Computed values

Within HISS + one-dimensional multiphonon theory with HSE06 coupling, substitutional Bi adjacent to the N interstitial in diamond cubic Si (μ_tot(q = +1) = 1 μB, μ_tot(q = 0) = 0 μB) (remark: from an extrapolated curve; such values missed their lab check badly, and real capture can be far faster) is found to have a direct multiphonon-emission cross section for valence-band hole capture at 300 K, q = 0 of 7.9e-15 cm².

Within r2SCAN+rVV10, the band of the O-H stretch of OH bonded to Si (one mode per cell) at the reacting site after the step Al-O-H* + HfCl4 → Al-O-HfCl3* + HCl (earlier: AlMe3 monomer binds at O-H and loses Me as CH4, then H2O replaces the grafted group's Me with OH, releasing CH4 (twice)) on (101) surface of α-cristobalite SiO2 with 4.9 Q³ silanols/nm² (computational cell 1.6 nm² in area) (remark: not checked against measurements; the product may have lower forms) is found to have an IR band intensity per simulation cell (electric field along the surface normal) of 10 km/mol.